Computed values

| Crystal | System | Theory | e²qQ/h of ²⁷Al [MHz] | Atomic spin population (Voronoi partitioning) [electrons] |
|---|---|---|---|---|
| w-aluminum nitride | complex of a N interstitial and H in an interstitial position, charge +1, spin 1/2, about C1 symmetry, nucleus: Al with 4 N at 1.84 to 1.93 Å, 2.73 Å from the atom with the most spin | PBEsol on HSE06 geometries | 14.3 | 0.022 |